Calculated properties

BaGaNi (#198) by r2SCAN → λ at the reflectance dip 420 nm, reflectance R(λ_dip) 38 %
LaPd2Zn2 (#139) by r2SCAN → Zn 3d PDOS per atom integrated over occupied states 10, occupied Zn 3d band centre relative to E_F -7.39 eV
C12H23PSe (P-1) by r2SCAN+rVV10 → m_h* along b 2.4 m_e, hole eff. mass (3° from a) 26 m_e
O1-CoO2 (P-3m1) by HSE06 → calculated minimum direct energy gap 2.70 eV
HfNi2Pd2Sb4Zr2 (#6) by r2SCAN → average QTAIM atomic volume of Hf 15.1 Å^3, average QTAIM atomic volume of Zr 15.0 Å^3, average QTAIM atomic volume of Ni 14.1 Å^3, average QTAIM atomic volume of Pd 20.6 Å^3, average QTAIM atomic volume of Sb 26.2 Å^3
ThRhBi (F-43m) by r2SCAN+rVV10 → shear modulus G 45.8 GPa, modulus of elasticity 121 GPa, ν 0.33, volumetric mass density 11.7 g cm⁻³, bulk modulus B 116 GPa, A^U 0.51
MnH2F6 (C2/c) by r2SCAN+U+rVV10 → N_v at 300 K 7.8e+20 cm⁻³, spacing between the uppermost valence band and the next one of like spin 0.00 eV, energy spacing ΔE between the α- and β-spin valence-band tops 0.33 eV
AlMgPdRh (#216) by r2SCAN → ε_2 at 0.5 eV excluding the intraband (Drude) term 56, ε_2 at 0.75 eV excluding the intraband (Drude) term 27, ε_2 at 1 eV excluding the intraband (Drude) term 19, ε_2 at 1.25 eV excluding the intraband (Drude) term 16, ε_2 at 1.5 eV excluding the intraband (Drude) term 15, ε_2 at 2 eV excluding the intraband (Drude) term 13
Mg5Ni (#12) by r2SCAN → CIE L* 90, CIELAB red-green coordinate a* -2, CIELAB b* -1, CIE 1976 a,b chroma 2
(C6H10N2)Cl2 (#2) by r2SCAN+rVV10 → electron band mass 3.00 m_e
Au6CuIn3 (#148) by r2SCAN → main component V_zz of the EFG tensor at In -7.32 ×10²¹ V/m², quadrupole asymmetry parameter for indium 0.12, abs(C_Q) for In 137 MHz, highest In NQR frequency 22.8 MHz
CeLiOTe (#129) by r2SCAN → E_form -2.45 eV per atom